PET-OMAD-S (machine-learned potential) gives orthorhombic AlCa₂Sb in Amm2 a bulk elastic modulus of 40 GPa.
PET-OMAD-S+D3(BJ) (machine-learned potential) predicts that trigonal GaIn₃Te₂Se₂ in P3m1 has a bulk elastic modulus of 33 GPa.
DFT (r2SCAN) gives trigonal AlGa₂P₂Sb in P3m1 (at the lattice parameters of Ga₂AlAs₂Sb) a bulk elastic modulus of 52 GPa.
PET-OMat-S (machine-learned potential) gives hexagonal HfZrN₂ in P-6m2 a bulk elastic modulus of 237 GPa.